| Compound | Space group | System | Theory | Remark | Result |
|---|---|---|---|---|---|
| amorphous InGaZnO₄ cooled from the melt at 270 K/ps | - | In atom (bonded to 5 O; 3.36 Å from the defect) at an O vacancy holding one H (charge -1; as H on metal; the missing O was bonded to 2 In and 2 Zn; nearest metals Zn at 1.8 Å, In at 2.1 Å, Zn at 2.1 Å, In at 2.4 Å and Ga at 3.3 Å) | LAK on r²SCAN geometries | such values missed their lab check, which had only other elements; a learned potential made the glass; it may ionize in a larger cell; metals trap two of the electrons, and in HSE06 such forms are almost never as stable as charge +1 | C_Q(¹¹⁵In) 264 MHz |
| the reaction SiH2I* → SiH2* + I* on Si-terminated CoSi2(111) | - | - | RPBE//rev-vdW-DF2 | not checked against measurements | reaction energy at infinite separation of the adsorbed species -0.27 eV |
| Si(110)-H surface | - | reaction BCl3(g) + H* → BCl2* + HCl(g) (exchange with a surface group; the two bonds swap partners) at a surface Si atom, 1.25 nm² cell | RPBE//r²SCAN+rVV10 | not checked against measurements | adsorption energy before reaction (negative if bound) 0.15 eV; energy change on going from the separated reactants to the separated products 1.14 eV; pre-desorption reaction energy, from separated reactants to adsorbed products 1.18 eV; energy of desorption of the gaseous product -0.04 eV |
| P21/c monoclinic phase of ZrO₂ with Ge dopants occupying 25% of cation sites | - | stress-free, one quasi-random Zr24Ge8O64 cell | LDA | not checked against measurements; the monoclinic phase is strongly distorted | tr(ε∞)/3 5.17 |
| formation of 2 H* from surface-bound H₂ on the (0001) facet of Ru with C₂H₅ already adsorbed at an areal density of 5.9 nm⁻² | - | 1.02 nm² cell | harmonic transition-state theory on RPBE//rev-vdW-DF2 | a stray imaginary mode, so a lower structure may lie near; an adsorbed state may be short-lived; getting through the layer probably has a higher barrier; no saddle, as the path falls straight to the products | log10 k_fwd (s⁻¹) at 200 °C 9.5; log10 k_fwd (s⁻¹) at 300 °C 9.7; log10 k_fwd (s⁻¹) at 400 °C 9.8 |
| H₃PO₄-mediated Si–Ge bond scission in the SiGe model cluster SiH₂(GeH₃)-GeH₃ in water | - | 3 further explicit waters, etchant at 1 mol/L, direct path with no adduct | PBE0-D3(BJ)/SMD//B3LYP-D4 | this method missed its lab check; ωB97M-V's barriers for Ge and SiGe are far above those from measured etch rates | activation free energy at 25 °C (largest rise from the reactants or any earlier minimum) 118.6 kJ/mol; decadic logarithm of the Eyring–Polanyi rate per bond in s⁻¹ at 25 °C with etchant at 1 mol dm⁻³ -8.0 |
| gaseous MoCl(PMe3)2 | - | name: chlorobis(trimethylphosphine)molybdenum | ωB97M-V//ωB97X-D3(BJ) | not checked against measurements | vertical ionization energy 5.55 eV; first adiabatic ionization energy 5.15 eV; electron affinity at the fixed neutral geometry 0.10 eV; EA (adiabatic) 0.40 eV; anion VDE 0.71 eV |
| a-SiO₂ with a low mass density | - | reaction Si-O + HF → Si-F + H-O of one molecule with one Si-O bond, at one 1.62 Å bond picked as typical, with the attacked Si bonded to 4 O, and the leaving O to 2 Si at an angle of 125° to the bond, in the product | r²SCAN+rVV10 | the glass is a bond-switching model; the attacked bond doesn't fully break | Bader charge on Si at the site of attack 3.28 e; leaving O Bader charge -1.56 e; Bader charge of the fluorine from the molecule -0.86 e; Bader charge of the transferred hydrogen 0.70 e |
| wurtzite-type Al₀.₈₃Sc₀.₁₇N with gallium substituted on 50% of the cation sites | - | stress-free, one quasi-random Ga24Al16Sc8N48 cell, single domain | HSE06 | not checked against measurements | elastic stiffness constant C11 334 GPa; elastic stiffness constant C12 140 GPa; elastic stiffness constant C13 117 GPa; elastic stiffness constant C33 310 GPa; elastic stiffness constant C44 95 GPa |
| V_O–H complex near the a-HfO₂/a-InGaZnO₄ interface | - | 5.7 Å into the amorphous HfO2 from interface 1 | HISS | one site in one model; a lower structure may be missing; the passivant doesn't stay bonded at the defect; includes a wider rearrangement of the stack; not checked against measurements | H binding energy with EF at the valence band edge of a-InGaZnO₄ (free-atom reference, positive = bound) 6.59 eV; detachment energy of hydrogen as a free atom when the Fermi level lies at midgap of amorphous InGaZnO₄ 4.81 eV; energy gain on capture of a free H atom (positive if bound), Fermi level at the a-InGaZnO₄ conduction band minimum 3.04 eV |
| the reaction AlI3* + NiCl2* → AlClI3* + NiCl* on Al/Ni-terminated NiAl(110) | - | - | harmonic transition-state theory on r²SCAN+rVV10//rev-vdW-DF2 | the same calculation in rev-vdW-DF2 missed its lab check on barriers; close to its periodic image, so may depend on the cell's size; only an estimate, as no saddle converged; further bonds break past the saddle | log10(kf/s⁻¹) at 200 °C, per site at unit coverages 9.2; log10(kf/s⁻¹) at 300 °C, per site at unit coverages 9.7; log10(kf/s⁻¹) at 400 °C, per site at unit coverages 10.0 |
| Mo (molybdenum) | Im-3m, No. 229 | H_i-N_i defect pair, 108-site supercell, 3.22 Å apart, sharing 1 host neighbour, H beside 4 Mo, N beside 6 Mo | RPBE on rescaled r²SCAN geometries | not checked against measurements; the interaction reaches far, so further shells and periodic images may matter | binding energy (positive for attraction) 0.042 eV |
| polar orthorhombic Pca2₁ HfO₂ with La on an Hf site paired with a vacant O site at the 180° domain wall on (010) | - | with the tetragonal pattern kept and the polar layers in register, charge +1, defect at (0, 0, 0) and (0.25, -0.25, -0.25) of the non-polar parent's cell, 3-fold O site, one defect per 53 Å² of wall, wall moving with oxygen staying in its cation tetrahedron | HSE06 on r²SCAN+rVV10 geometries | not checked against measurements | activation energy for motion of an equal area of pristine domain wall 0.254 eV |
| InF3(01-12) | - | reaction In(hfac)2* + F* → In vacancy + InF(hfac)2(g) at a top In atom (originally bonded to 6 F), 1.17 nm² cell | HSE06-D3(BJ)//r²SCAN+rVV10 | not checked against measurements; a state may be metastable; crowded by its periodic images | etch product desorption energy 3.30 eV |
| LuNiC2 | Amm2 | r2SCAN structure, axes a < b < c | r2SCAN | the lattice has imaginary phonons at 295 K in one or more functionals | Sharvin conductance per unit area through the (001) plane 0.172 ×10¹⁵ S/m²; Sharvin conductance per unit area through the (100) plane 0.585 ×10¹⁵ S/m²; Sharvin conductance per unit area through the (010) plane 0.265 ×10¹⁵ S/m²; Sharvin conductance per unit area through the (110) plane 0.470 ×10¹⁵ S/m²; Sharvin conductance per unit area through the (101) plane 0.511 ×10¹⁵ S/m²; Sharvin conductance per unit area through the (011) plane 0.236 ×10¹⁵ S/m² |
| NiCl2(10-14) | - | reaction Ni(NH2)* + Cl* → Ni vacancy + NiCl(NH2)(g) at a top Ni atom (originally bonded to 5 Cl), 1.44 nm² cell | HSE06-D3(BJ)//r²SCAN+rVV10 | not checked against measurements | etch product desorption energy 3.55 eV |
| beta-gallium sesquioxide | C2/m, No. 12 | Fe_Ga, charge 0, spin 5/2, on the Ga site with 6 O at a mean 2.00 Å, about Cs symmetry, nucleus: Ga with 4 O at 1.83 to 1.86 Å, 3.34 Å from the atom with the most spin, mean of 2 alike | DD-PBE0 on HSE06 geometries | - | ⁶⁹Ga nuclear quadrupole coupling eQV_zz/h 15.9 MHz; net spin within the atom's Voronoi cell 0.005 electrons |
| half-Heusler PtMgSb | - | - | RPBE | not checked against measurements | ρλ at constant λ 12.3 ×10⁻¹⁶ Ω m² |
| the reaction CH2NC(CH3)NC* + O* → CHNC(CH3)NC* + OH* on Ni(111) | - | - | RPBE//rev-vdW-DF2 | - | activation barrier from reactants adsorbed at infinite separation 1.31 eV |
| monoclinic (P21/c) ZrO2 with Sr on 3.12% of the cation sites and compensating vacancies on 1.56% of the O sites | - | clamped to the polar phase's (111) plane at +1% biaxial strain, in its own lowest orientation, one quasi-random Zr31SrO63 cell | PBEsol | not checked against measurements | orientationally averaged static dielectric constant, clamped cell 22.1; static permittivity normal to the film at fixed strain, with its long axis at about 55° to the film's normal, its twofold axis at about 55° to the film's normal and the normal within its obtuse angle 23.7; tr(ε∞)/3 5.44; minimum principal value of the static relative permittivity tensor at fixed strain 19.5; intermediate principal static κ at fixed strain 22.7; largest principal static dielectric constant at fixed strain 24.2 |
| GaP (gallium monophosphide) | - | C_P | HSE06 | not checked against measurements | most positive thermodynamically stable charge state 0.00 e; lower end of the stable charge-state range -1 e |
| amorphous In-Ga-Zn oxide (In:Ga:Zn = 3:1:2) | - | O atom (bonded to 1 Ga and 3 Zn; 3.00 Å from the defect) at an O vacancy (charge +2; the missing O was bonded to 1 In, 1 Ga and 2 Zn; nearest metals Ga at 1.9 Å, In at 2.4 Å, Zn at 2.4 Å, Zn at 2.9 Å and Zn at 3.0 Å) | HSE06 on r²SCAN geometries | such values missed their lab check; a learned potential made the glass; includes a lasting rearrangement of the glass | ¹⁷O quadrupole coupling C_Q (eQV_zz/h) 3.69 MHz |
| HfSiO4 | I41/amd | vacancy of O next to interstitial H, charge 0, spin 1/2, about Cs symmetry, nucleus: O with 1 Si at 1.62 Å and 2 Hf at 2.10 to 2.25 Å, 5.74 Å from the atom with the most spin | HSE06 | this charge is never the stable one | principal component of A(¹⁷O) with the smallest absolute value -19.6 MHz; ¹⁷O principal hyperfine coupling constant (middle by magnitude) -19.9 MHz; principal component of A(¹⁷O) with the largest absolute value -22.6 MHz; core-polarisation term of the isotropic ¹⁷O HFCC 0.10 MHz |
| Al(acac)I2* → Al(acac)I* + I* on the Al/Rh-terminated RhAl(110) surface | - | acac: acetylacetonate | harmonic transition-state theory on r²SCAN+rVV10//rev-vdW-DF2 | the same calculation in rev-vdW-DF2 missed its lab check on barriers; the barrier may be too low, as DFT didn't follow the whole path | reactive sticking coefficient at 300 °C (log10) 0.0 |
| bond scission of adsorbed CH₂C(O)CHCHCHCH that gives CHCHCHCHC(CH)O* and H* on iridium (211) | - | - | RPBE//rev-vdW-DF2 | not checked against measurements | reaction energy at infinite separation of the adsorbed species -0.13 eV |
| aqueous oxidation of the Si-Si bond of Si(SiH3)2(OH)-SiH3 (a cluster model of silicon) by peracetic acid with HF | - | 3 further explicit waters, etchant at 1 mol/L, its parts already together, multistep oxidation | ωB97M-V/SMD//B3LYP-D4 | this method missed its lab check; the change with temperature is unreliable | activation free energy at 80 °C (largest rise from the reactants or any earlier minimum) 99.4 kJ/mol; log10 of the reaction rate per bond in 1/s from the Eyring equation at 80 °C with the preassociated etchant complex at 1 M -1.8 |
| isolated slab with 5 metal-atom layers built from bulk Fm-3m HfO₂ in the (100) orientation | - | bare, held to its symmetry | one-shot HSE06 on r²SCAN+rVV10 orbitals and geometries | not checked against measurements | parent-crystal ΔE vs. bulk monoclinic (P21/c) 238.1 meV per cation |
| gaseous MoMeCl3 | - | name: trichloro(methyl)molybdenum | ωB97M-V//ωB97X-D3(BJ) | - | Mo-centred 4d character of the orbital holding the additional electron in the structurally relaxed anion 69 %; Cl-centred 3p character of the orbital holding the additional electron in the structurally relaxed anion 26 %; r_rms (added-electron orbital, anion at its optimized geometry) 1.7 angstrom |
| amorphous indium-gallium oxide (3:1 In:Ga) | - | O atom (neighbours Ga at 1.89 Å (which has 5 O), In at 2.16 Å (5 O), In at 2.22 Å (6 O), In at 2.25 Å (5 O); 3.89 Å from the defect) at an O vacancy (charge +2; the missing O was bonded to 1 In and 2 Ga; nearest metals Ga at 2.1 Å, In at 2.3 Å, Ga at 2.8 Å, In at 3.4 Å and Ga at 3.4 Å) | r²SCAN ΔSCF | not checked against measurements; a learned potential made the glass; includes a lasting rearrangement of the glass; without the cell's charged background, about 0.2 eV higher per unit of positive charge | O 1s binding energy relative to the average for oxygen in the defect-free film 0.23 eV |
| formation of SiH₃SiH₂* and HCl* from Si₂H₆* and Cl* on Ni-terminated δ-Ni₂Si(100), axes chosen so that b < a < c | - | - | RPBE//rev-vdW-DF2 | not checked against measurements; a bond is so stretched that an adsorbate may be little more than its pieces | reaction energy at infinite separation of the adsorbed species 0.85 eV |
| organosilicate glass (SiCOH) with 25% of its bridges as Si-CH₂-Si (Si₃₂C₁₆O₄₈H₃₂ model) | - | reaction Si-C + H2 → Si-H + H-C of one molecule with one Si-C bond, mean over 3 typical bonds | r²SCAN+rVV10 | this method missed its lab check on reaction energies; the glass is a bond-switching model | net reaction energy E_rxn (reference: molecule in vacuum and empty glass matrix, negative values favorable) 0.54 eV |
| HfZrO₄ (hafnium zirconate) | Cmmm, No. 65 | Ti_Hf | r²SCAN with HSE06 band edges | less sure for a partly filled d or f shell; the carriers may be the host's own; a charge may not be stable; the host's gap may be too narrow; this method missed its lab check | double acceptor level (−/2−) above Ev 4.89 eV; double acceptor level (−/2−) below Ec 0.41 eV |